Computed values

compound; symmetry; case; theory; remark; result
VSi2 (vanadium disilicide); P6222; (10-11) surface plane, C40 structure, 16.7 Å slab, relaxed in the 1×1 cell, a corrugated cut whose sides interlock by 0.03 Å, with Si outermost on both sides, for the Si atom 0.50 Å below the outermost atom; r2SCAN; r2SCAN probably overstates the clean faces' magnetism; "outward relaxation relative to the bulk-terminated position -0.01 Å; lateral atomic relaxation from the bulk-truncated position 0.04 Å; q_Bader -0.39 e; minimum Si-Si distance 2.481 Å"
NiAl3 (nickel trialuminide); Pnma; (001) surface plane, cementite-type structure, axes c < a < b, 19.0 Å slab, relaxed in the 1×1 cell, cut between atomic planes 1.10 Å apart, with Al outermost on both sides, for the Ni atom 0.34 Å below the outermost atom; r2SCAN; -; "outward relaxation relative to the bulk-terminated position -0.22 Å; lateral atomic relaxation from the bulk-truncated position 0.06 Å; q_Bader -3.22 e; nearest Ni–Al separation 2.302 Å"
Pt (platinum); Fm-3m; step running along the [010] direction on the (100) facet, unreconstructed, one layer high, from the vicinal (301) surface with terraces 5.9 Å wide, for the Pt atom with 11 neighbours within 3.32 Å; PBEsol; -; "outward displacement from the bulk position normal to the vicinal surface 0.09 Å; average bond length change relative to bulk -0.1 %; centre of the occupied d band (εd − EF) -3.18 eV"
BaZrO3; Pm-3m; (100) surface, cubic perovskite structure, 16.8 Å slab, relaxed in the 1×1 cell, cut between atomic planes 2.10 Å apart, with Zr and O outermost on one side and Ba and O on the other, on the side cut with Zr and O outermost, for the Ba atom 1.93 Å below the outermost atom; r2SCAN; may depend on the slab's thickness; "outward relaxation relative to the bulk-terminated position 0.09 Å; lateral atomic relaxation from the bulk-truncated position 0.00 Å; q_Bader 1.57 e; nearest Ba–O separation 2.851 Å"
SiO2 (silicon dioxide); P42/mnm; (100) surface plane, rutile-type structure, 16.7 Å slab, relaxed in the 1×1 cell, cut between atomic planes 0.47 Å apart, with O outermost on both sides, for the outermost O atom; r2SCAN; -; "outward relaxation relative to the bulk-terminated position 0.08 Å; lateral atomic relaxation from the bulk-truncated position 0.24 Å; q_Bader -1.56 e; nearest O–Si separation 1.682 Å"
ZrSi2 (zirconium disilicide); Cmcm; (010) surface plane, C49 structure, axes c < a < b, 22.3 Å slab, relaxed in the 1×1 cell, a cut that shares one atomic plane's atoms between the two sides, with Si outermost on both sides, for the Si atom 2.30 Å below the outermost atom; r2SCAN; -; "outward relaxation relative to the bulk-terminated position -0.07 Å; lateral atomic relaxation from the bulk-truncated position 0.00 Å; q_Bader -1.08 e; minimum Si-Si distance 2.297 Å"
Ta (tantalum metal); Im-3m; kink in a ledge lying along [1-11] on the (110) surface plane, unreconstructed, from the vicinal (17 14 -5) surface with kinks 12.3 Å apart and terraces 9.6 Å wide, for the Ta atom with 13 neighbours within 3.41 Å; PBEsol; -; "outward displacement from the bulk position normal to the vicinal surface 0.14 Å; average bond length change relative to bulk 0.0 %; centre of the occupied d band (εd − EF) -1.77 eV"
TiO2; P42/mnm; (101) surface, rutile-type structure, 17.4 Å slab, relaxed in the 1×1 cell, cut between atomic planes 0.97 Å apart, with O outermost on both sides, on one of the slab's two faces, for the O atom 2.47 Å below the outermost atom; r2SCAN; may depend on the slab's thickness; "outward displacement relative to the bulk-terminated position, lower of 2 distinct values -0.03 Å; displacement along the surface normal from the bulk site, outward positive, maximum of 2 distinct values -0.02 Å; lateral displacement from the bulk site, lower of 2 distinct values 0.02 Å; Δr∥ from the bulk site, the larger of its 2 distinct values 0.03 Å; q_Bader -1.16 e; nearest O–Ti separation 1.818 Å"
Al (aluminum); Fm-3m; kink in the A-type step on the (111) surface, unreconstructed, from the vicinal (659) surface with kinks 9.9 Å apart and terraces 9.4 Å wide, for the Al atom with 8 neighbours within 3.41 Å; PBEsol; -; "outward displacement from the bulk position normal to the vicinal surface -0.02 Å; average bond length change relative to bulk -0.2 %"
FeAl; Pm-3m; (211) surface, 16.2 Å slab, relaxed in the 1×1 cell, a cut that shares one atomic plane's atoms between the two sides, with Al outermost on one side and Fe on the other, on the side cut with Fe outermost, for the Al atom 0.56 Å below the outermost atom; r2SCAN; a lower, probably false magnetic state was set aside; "outward relaxation relative to the bulk-terminated position 0.14 Å; lateral atomic relaxation from the bulk-truncated position 0.13 Å; q_Bader 1.50 e; nearest Al–Fe separation 2.444 Å"
TiN; Fm-3m; open step along [11-2] on the N-ended (111) surface, unreconstructed, one layer high, from the vicinal (243) surface with terraces 8.9 Å wide, lowest-energy edge termination in PBEsol at midway chemical potentials, whose least coordinated atom is N with 3 neighbours, with 1 fewer N atom per period than the crystal and its terraces would have, for the Ti atom with 5 neighbours within 2.53 Å; PBEsol; -; "outward displacement from the bulk position normal to the vicinal surface -0.07 Å; average bond length change relative to bulk -3.8 %; centre of the occupied d band (εd − EF) -3.67 eV"
Ni (nickel); Fm-3m; loosely packed step along the [11-2] direction on the (111) facet, unreconstructed, one layer high, from the vicinal (132) surface with terraces 4.9 Å wide, for the Ni atom with 8 neighbours within 2.94 Å; PBEsol; -; "outward displacement from the bulk position normal to the vicinal surface -0.08 Å; average bond length change relative to bulk -1.3 %; centre of the occupied d band (εd − EF) -1.78 eV; on-site magnetic moment m 0.73 Bohr magnetons"
HfO2 (hafnium dioxide); Pca21; (010) surface plane, polar orthorhombic structure, axes b < c < a, 20.1 Å slab, relaxed in the 1×1 cell, cut between atomic planes 0.71 Å apart, with O outermost on both sides, for the O atom 1.81 Å below the outermost atom; r2SCAN; -; "outward relaxation relative to the bulk-terminated position 0.07 Å; lateral atomic relaxation from the bulk-truncated position 0.07 Å; q_Bader -1.37 e; nearest O–Hf separation 2.166 Å"
SiC (silicon carbide); P63mc; (10-14) surface plane, 4H polytype, 16.5 Å slab, relaxed in the 1×1 cell, cut between atomic planes 0.16 Å apart, with Si outermost on one side and C on the other, on the side cut with Si outermost, for the outermost Si atom; r2SCAN; may depend on the slab's thickness; "outward relaxation relative to the bulk-terminated position -0.04 Å; lateral atomic relaxation from the bulk-truncated position 0.62 Å; q_Bader 1.36 e; nearest Si–C separation 1.912 Å; on-site magnetic moment m 0.26 Bohr magnetons"
RuTi(111); Pm-3m; 15.9 Å slab, relaxed in the 1×1 cell, cut between atomic planes 0.89 Å apart, with Ti outermost on one side and Ru on the other, on the side cut with Ru outermost, for the outermost Ru atom; r2SCAN; r2SCAN probably overstates the clean faces' magnetism; "outward relaxation relative to the bulk-terminated position -0.24 Å; lateral atomic relaxation from the bulk-truncated position 0.00 Å; q_Bader -1.01 e; nearest Ru–Ti separation 2.37 Å; on-site magnetic moment m 0.14 Bohr magnetons"
NiAl; Pm-3m; kink in the step along [1-11] on the (110) surface, unreconstructed, from the vicinal (10 7 -2) surface with kinks 11.6 Å apart and terraces 8.5 Å wide, the sort of kink that has 0.5 more Al atoms than the crystal and its terraces would have, mean over the Al atoms with 12 neighbours within 2.98 Å; PBEsol; -; "outward displacement from the bulk position normal to the vicinal surface 0.16 Å; average bond length change relative to bulk 0.9 %"